Hf3NbCN2 (space group Imm2, #44) was studied in HSE06, where its DOS within ~0.2 eV of EF equals 0.304 states/eV per atom.
Within DSH, S incorporated on the O sublattice (site 3 of 4) in BaGa4O7 (space group C2/c, #15) (1/14 substitution) is found to have a theoretical widest gap in the density of states around EF of 5.588 eV and a theoretical energy of the lowest unoccupied state relative to the highest occupied state of 5.588 eV.
Mg incorporated on the Tl sublattice in TlGeI3 (space group Pnma, #62) (1/8 substitution) was studied in LDA, where its energy of substitution equals 0.69 eV.
Within EAM (force field), Ta3Mo2 (space group I4/mmm) is found to have a volume of 17.0 A^3/atom.
Within optB88-vdW, a neutral B-site vacancy (site 2 of 4) in GaB4P4Sb (space group Imm2, #44) (simulation box of 50 atoms) is found to have a DOS within ~0.4 eV of EF of 0.084 states/eV per atom.
Within SOGGA, HfTaGe (space group I4/mmm, #139) (remark: doubtful: it includes the strain energy of another functional's geometry) is found to have a formation energy from the elements of -0.65 eV per atom.
Within HISS, a HfZrC(11-20) slab (space group P3m1, #156) (4.9 Å thin film) is found to have a DOS within ~0.2 eV of EF of 0.517 states/eV per atom.
Fe substituting for Mn in Mn2AlB2 (space group P4/mbm) (1 in 12) was studied in PBEsol, where its unit-cell parameter a equals 5.551 Å, its unit-cell parameter c equals 2.802 Å, its average bond length at the dopant site (6 nearest neighbors) equals 2.153 Å and its volume change per atom equals 0.074 %.
ZrTi3N2 (space group Amm2, #38) was studied in LDA (remark: doubtful: it includes the strain energy of another functional's geometry), where its formation energy from the elements equals -1.61 eV per atom.
Within r2SCAN, a Mg2HfPt3(10-10) slab (space group P-3m1, #164) (11.8 Å thin film) is found to have a DOS within ~0.2 eV of EF of 0.464 states/eV per atom.
Within r2SCAN, neutral antisite Nb on the Ru sublattice in Nb2MoRu (space group P4/mmm, #123) (simulation box of 32 atoms) is found to have a mean outward relaxation of the nearest neighbours around the defect of 0.015 Å and a largest displacement magnitude among host-lattice atoms of 0.027 Å.
A free-standing 2D crystal of GaSF (space group Pnnm, #58) (thickness of 3 layers) was studied in r2SCAN+D3(BJ), where its CBM depth below vacuum equals 4.76 eV.
Within r2SCAN+D4, a sheet of CuTeSeCl (space group P21/c) (1 layer) is found to have an E_vac − E_VBM of 5.40 eV.
Within HSE06, BaRhIrSn2 (space group I-4m2) is found to have a DOS within ~0.2 eV of EF of 0.255 states/eV per atom.
Within PET-OMat-S (machine-learned potential), YAu3 (space group Pmmn, #59) is found to have a G_Hill of 27.86 GPa, a Hill-averaged Young's modulus of 76.53 GPa, a ν_VRH of 0.373, a speed of sound (longitudinal, polycrystalline) of 3.141 km s⁻¹, an aggregate shear-wave velocity VS of 1.412 km s⁻¹ and a Debye temperature ΘD from the average sound velocity of 174.1 K.
SnPtS4 (space group P-3m1, #164) was studied in r2SCAN+D3(BJ), where its unit-cell parameter a equals 3.600 Å and its unit-cell parameter c equals 22.08 Å.
Within GAM, a neutral Mo interstitial in MoPO4 (space group Cmcm) (48-atom cell) (remark: not the ground state; doubtful) is found to have a total spin magnetic moment of the cell of 18 Bohr magnetons and a maximum site-projected spin moment of 2.620 Bohr magnetons.
Within r2SCAN+D3(BJ), a free-standing 2D crystal of CuAs2Se (space group P3m1, #156) (1-layer) is found to have a cleavage energy of 0.82 J/m2.
Within r2SCAN+SOC, ScNbGe (space group I4/mmm, #139) is found to have a DOS within ~0.2 eV of EF of 0.976 states/eV per atom.
Neutral antisite Ti on the Al sublattice (next to 8 Al and 4 Mo) in Ti2MoAl5 (space group P4/mmm, #123) (32-atom supercell, referenced to the pure elements) was studied in r2SCAN, where its formation enthalpy equals -0.51 eV.
Mg incorporated on the Sc sublattice (8-fold site) in Sc3Pd4Ag (space group R-3m, #166) (1/12 substitution) was studied in r2SCAN, where its DOS within ~0.4 eV of EF equals 0.560 states/eV per atom.
The (11-20) surface of HfAuAl (space group P63/mmc) (8.9 Å film) was studied in SCAN+rVV10, where its work function Φ equals 4.74 eV.
Within PBEsol, Al substituting for Si (site 2 of 2) in Mg3Y2Si3N8 (space group Pm) (1 in 6) is found to have an energy of substitution of 1.44 eV.
Within HSE06, Ba3MgZn5Sb6 (space group P31m) (remark: doubtful: it includes the strain energy of another functional's geometry) is found to have a formation energy from the elements of -0.68 eV per atom.
MoCo2Ni (space group I-4m2, #119) was studied in EAM (force field), where its min. optical phonon freq. at Γ (imag. as negative) equals 137.2 cm-1.
Mg3YLu3Co2 (space group Pm) was studied in PET-OMat-S (machine-learned potential), where its volume equals 23.0 A^3/atom.
Si substituting for Ge in LaPd2GeSb (space group Cmme) (1 in 6) was studied in PET-MAD-S 1.6 (machine-learned potential), where its energy of substitution equals -0.15 eV.
Ta3V2N5 (space group P-6m2) was studied in SG4, where its DOS within ~0.4 eV of EF equals 0.133 states/eV per atom.
Within SOGGA, a HfTiGe4(110) slab (space group C2/m, #12) (11.8 Å thin film) is found to have a work function Φ of 4.30 eV.
Within PET-OMAD-S (machine-learned potential), a BaPtAl2(001) slab (space group Cmcm, #63) (3.7 Å thin film) is found to have a surface energy σ of 1.06 J/m2.
Within optB88-vdW, Ge incorporated on the Bi sublattice in LaGaSbBi (space group P21, #4) (1/8 substitution) is found to have a theoretical energy of the lowest unoccupied state relative to the highest occupied state of 0.000 eV.
NdCoGe2 (space group Cmcm, #63) was studied in PBEsol (remark: doubtful: the average over energy may be far from the value at the Fermi level itself, and can even change the other way), where its DOS within ~0.2 eV of EF equals 1.727 states/eV per atom.